Calculated properties

r2SCAN gives AgAlInSc (Pmmm) an E_f of -0.33 eV per atom.

In the lab, CuTlTe2 (phase not stated) shows a formation enthalpy of -72.6 kJ/mol (298 K, EMF). AM05 gives CuTlTe2 (I-42d) (remark: doubtful: it includes the strain energy of another functional's geometry) an E_f of -0.01 eV per atom.

MS0 gives CsRbAgBi (P21/m) an E_f of -0.37 eV per atom.

MACE-MPA-0 (machine-learned potential) gives Sb3Sc4Se (Cmmm) an E_f of -1.10 eV per atom.

revTPSS gives BrCl4Cs2IPt (I4mm) (remark: doubtful: it includes the strain energy of another functional's geometry) an E_f of -1.21 eV per atom.

optB88-vdW predicts that TaW2 (Fd-3m) has an E_f of 0.07 eV per atom.

MS-B86bl gives Al5As2N3 (I4/mmm) (remark: doubtful: it includes the strain energy of another functional's geometry) an E_f of -0.17 eV per atom.

OFR2 gives Co4Ta2Si3Ge (Amm2) (remark: doubtful: it includes the strain energy of another functional's geometry) an E_f of -0.37 eV per atom.

PBEsol gives H6NiSr (R-3m) an E_f of -0.31 eV per atom.

HSE06 predicts that Al2Lu (P6/mmm) has an E_f of -0.51 eV per atom.

MS1 gives ScTe4Tl2Y (P2/m) an E_f of -1.04 eV per atom.

LDA gives Al4Fe3Ru (P4/mmm) (remark: doubtful: it includes the strain energy of another functional's geometry) an E_f of -0.48 eV per atom.

r2SCAN gives Mg2Rh4Si3SnY2 (C2/m) an E_f of -0.86 eV per atom.

PET-MAD-S 1.6 (machine-learned potential) predicts that CdHgS4Zn2 (I-4) has an E_f of -0.77 eV per atom.

PBEsol gives ordered Ti0.25Zr0.75Co (Pmmm) an E_f of -0.32 eV per atom.

PET-OMAD-S (machine-learned potential) gives NbPtTaTe6 (Cm) (remark: doubtful: it includes the strain energy of another functional's geometry) an E_f of -0.35 eV per atom.

PET-OMat-S (machine-learned potential) gives Ag2MgSSiTe3 (P1) an E_f of -0.36 eV per atom.

LDA predicts that AlCu2GaSe4 (I-4) (remark: doubtful: it includes the strain energy of another functional's geometry) has an E_f of -0.47 eV per atom.

HSE06 gives ordered Sn2Se2.5S0.5 (C2/m) (remark: doubtful: it includes the strain energy of another functional's geometry) an E_f of -0.32 eV per atom.

HSE06 gives BeSe7Zn6 (R3m) an E_f of -0.86 eV per atom.

PBEsol gives FeCoPtNi (P2/m) an E_f of -0.06 eV per atom.

TPSS gives AlAs2Ga5P4 (Cm) (remark: doubtful: it includes the strain energy of another functional's geometry) an E_f of -0.42 eV per atom.

PET-OMat-S (machine-learned potential) predicts that Cd5Se4Te (Immm) has an E_f of -0.43 eV per atom.

WC predicts that TiFePt2 (I4/mmm) has an E_f of -0.72 eV per atom.

r2SCAN+D3(BJ) predicts that S4Se2TaV2 (P3m1) (remark: doubtful: it includes the strain energy of another functional's geometry) has an E_f of -1.01 eV per atom.

optB88-vdW gives CaLa2Zn6 (P6/mmm) an E_f of -0.36 eV per atom.

WC predicts that BiCuS2SeSr (Cmcm) (remark: doubtful: it includes the strain energy of another functional's geometry) has an E_f of -0.96 eV per atom.

LDA predicts that As4Ni2Pd2TiZr2 (Pm) (remark: doubtful: it includes the strain energy of another functional's geometry) has an E_f of -0.84 eV per atom.

WC gives Cs2PdTe2 (Immm) an E_f of -0.91 eV per atom.

PBEsol predicts that AlAsIn4Sb4 (R3m) has an E_f of -0.10 eV per atom.

LDA predicts that C12H8AgN5O3 (C2) (remark: doubtful: it includes the strain energy of another functional's geometry) has an E_f of -0.05 eV per atom.

PBEsol predicts that Al2Ba2InS8V (P-42m) has an E_f of -1.30 eV per atom.